Calculated properties

| compound | case | theory | remark | result |
|---|---|---|---|---|
| GaN(0001) with 0.75 Cl per top-layer Ga atom | - | PBEsol ΔSCF on r2SCAN+rVV10 geometries | its lab check passed, but had no case like this; the slab has an unscreened polarization field; its calibration, in a metal, may not carry over | interior Ga 2p3/2 BE (depth ≈ 6 Å, vs. E_vac, one-point calibration to experiment) 1123.24 eV |
| bare GaAs (110) substrate | surface Ga atom (bonded to 3 As, and to N of the adsorbate; 0.1 Å below the adsorbate-free surface's top heavy atom) beside the adsorbed product of the step SiMe3(NMe2) → SiMe3* + NMe2*, coverage = 0.74/nm2 | HSE06 ΔSCF on r2SCAN+rVV10 geometries | its lab check passed, but had no case like this; its calibration, in a metal, may not carry over; the product may have lower forms | EB(Ga 2p3/2) (adsorbate-free surface E_vac = 0, calibrated to one experimental line) 1121.51 eV |
| pristine am-InGaZnO₄ surface | surface Ga atom (bonded to 4 O, and to S of the adsorbate; 1.7 Å below the adsorbate-free surface's top heavy atom) beside intact adsorbed EtSH, coverage = 0.86/nm2 | r2SCAN ΔSCF on r2SCAN+rVV10 geometries | its lab check passed, but had no case like this; one small patch, and a learned potential made the glass; its calibration, in a metal, may not carry over; at best metastable, as a reacted form is lower | EB(Ga 2p3/2) (adsorbate-free surface E_vac = 0, calibrated to one experimental line) 1122.80 eV |
| bare β-Ga2O3(010) | surface Ga atom (bonded to 3 O; 0.4 Å below the surface's top heavy atom; one of 4 alike) | r2SCAN ΔSCF on r2SCAN+rVV10 geometries | its lab check passed, but had no case like this; the surface is metastable, as it has a lower form; its calibration, in a metal, may not carry over | Ga 2p3/2 BE (vs. E_vac, one-point calibration to experiment) 1123.61 eV |
| bare Si(100) p(2×2) surface with tilted dimers | Ga atom (bonded to 3 Cl, and to Si of the surface) of intact adsorbed GaCl3, coverage = 0.85/nm2 | r2SCAN ΔSCF on r2SCAN+rVV10 geometries | its lab check passed, but had no case like this; partly dissociated, with a bond stretched by over 18%; its calibration, in a metal, may not carry over; at best metastable, as a reacted form is lower; less sure, as electrons probably drifted into a level that the hole pulls down | EB(Ga 2p3/2) (adsorbate-free surface E_vac = 0, calibrated to one experimental line) 1123.39 eV |
| bare C54-phase TiSi₂(001) | Ga atom (bonded to 3 C, and to Si and Ti of the surface) of intact adsorbed GaMe3, coverage = 0.64/nm2 | RPBE ΔSCF on r2SCAN+rVV10 geometries | its lab check passed, but had no case like this; the thin slab distorts; the surface is metastable, as it has a lower form; its calibration, in a metal, may not carry over; at best metastable, as a reacted form is lower | Fermi-referenced Ga 2p3/2 XPS binding energy calibrated to a single measured peak 1116.25 eV |
| α-cristobalite SiO₂(101) surface with 4.9 single silanol groups per nm² | Ga atom (bonded to 3 C, and to O of the surface) of intact adsorbed GaMe3, coverage = 0.61/nm2 | HSE06 ΔSCF on r2SCAN+rVV10 geometries | its lab check passed, but had no case like this; its calibration, in a metal, may not carry over | EB(Ga 2p3/2) (adsorbate-free surface E_vac = 0, calibrated to one experimental line) 1121.95 eV |
| Ru(0001)-(2×2) with 0.25 ML of O in hcp sites | Ga atom (bonded to 3 C, and to O of the surface) of intact adsorbed GaEt3, coverage = 0.99/nm2 | PBEsol ΔSCF on r2SCAN+rVV10 geometries | its lab check passed, but had no case like this; its calibration, in a metal, may not carry over; at best metastable, as a reacted form is lower | Fermi-referenced Ga 2p3/2 XPS binding energy calibrated to a single measured peak 1115.82 eV |
| bare RuAl(110) | Ga atom (in CH3Ga; bonded to C, and to 2 Ru of the surface) of reacted GaMe3 (split into CH3Ga (on Ru), CH3 (on Ru) and CH3 (on Al and Ru)), coverage 1.00 per nm² | PBEsol ΔSCF on r2SCAN+rVV10 geometries | its lab check passed, but had no case like this; its calibration, in a metal, may not carry over; other products may be lower | Fermi-referenced Ga 2p3/2 XPS binding energy calibrated to a single measured peak 1116.15 eV |